formula  symmetry  system  method  result
Mn-Co-Ga compound MnCo4Ga3  #166  -  OFR2  density of states N(E) averaged over approximately E_F ± 0.4 eV 0.592 states/eV per atom; maximum spin magnetic moment on a single atom 3.034 μB
Ru2Co3  P3m1  Pd substituting for Co (site 4 of 6), 16.7% Pd  DFT (LDA)  density of states N(E) averaged over approximately E_F ± 0.4 eV 1.097 states/eV per atom; spin polarization P close to the Fermi level -18.08 %; total magnetic moment per cell 7.165 μB; maximum spin magnetic moment on a single atom 1.744 μB
Co2AuSi4  R-3m  Cd substituting for Au, 1 in 4  HISS  density of states N(E) averaged over approximately E_F ± 0.4 eV 0.260 states/eV per atom
Ti9ZnIn2  P4/mmm  neutral Ti vacancy (site 2 of 4), 24-atom cell  HSEsol  density of states N(E) averaged over approximately E_F ± 0.4 eV 0.883 states/eV per atom